At the PBEsol level, Heusler TiAu<sub>2</sub>In (remark: doubtful: the average over energy may be far from the value at the Fermi level itself, and can even change the other way) shows an electronic DOS in a window of about ±0.2 eV centered on the Fermi energy of 0.605 states/eV per atom.

According to HSE06, cubic yttrium iron antimonide (Y<sub>3</sub>FeSb) [No. 221] (remark: without LO-TO splitting) has a top zone-centre optical mode of 156 cm-1.

At the PBEsol level, CuAs [P-3m1] shows an atomic volume of 17.3 Å³ per atom.

At the optB86b-vdW level, cubic intermetallic Fe<sub>3</sub>In [No. 221] shows an electronic DOS in a window of about ±0.2 eV centered on the Fermi energy of 0.514 states/eV per atom, a Fermi velocity averaged over the Fermi surface of 3.108 10⁵ m/s, a spin polarisation in the vicinity of the Fermi level of -57.05 % and a highest spin moment of any atom of 2.374 μB.

According to MACE-MPA-0+D3(BJ) (machine-learned potential), rhombohedral WSTe [No. 160] (pressurized to 4.5 GPa) has an atomic volume of 19.6 Å³ per atom.

At the r2SCAN level, orthorhombic intermetallic VPd<sub>3</sub>Au<sub>2</sub> [No. 65] (remark: not the ground state) shows a minimum optical phonon frequency ω<sub>min</sub> at the Γ point (imaginary modes negative) of 84.43 cm-1.

According to PET-OMat-S+D3(BJ) (machine-learned potential), rhombohedral LiCaTeI [No. 160] has a formation energy per atom of -1.34 eV per atom.

According to HISS, ZrTiW [Imma] has an electronic DOS in a window of about ±0.2 eV centered on the Fermi energy of 1.174 states/eV per atom.